* GaZnPS(112̄0) (No. 160): band alignment in G0W0 (on r²SCAN's bands) G₀W₀ ionisation potential (IP) 6.49 eV, E_vac − E_CBM (G_0W_0) 3.47 eV
* Zr₄MgCa₂₃O₃₂ (No. 65): r²SCAN0 total magnetic moment per atom 0.00 μ_B/atom
* Sb (No. 225), non-spin-polarized: DFT-r2SCAN heat of formation 0.47 eV atom⁻¹; vs measured: Sb (amorphous, IV explosive): formation enthalpy 2.54 kcal/mol, or 0.11 eV/atom (298 K)
* RuNiTh₂(100) (No. 11), non-spin-polarized: DFT-r2SCAN surface energy γ 1.02 J m-2
* ThGeO4 (I41/a): DFT-HSE06 computed band gap 6.08 eV
* Cu18Sc17AlO36 (P-3m1): r²SCANh average volume per atom 12.5 A^3/atom
* Be₈AuGe₇As₁₆(105) (No. 82): DFT-r2SCAN surface energy γ 0.89 J m-2
* chalcopyrite GaAgSe₂, non-spin-polarized: r²SCAN+rVV10 heat of formation -0.52 eV atom⁻¹; vs measured: GaAgSe2 (I-42d): formation enthalpy -239.4 kJ/mol (298 K, EMF)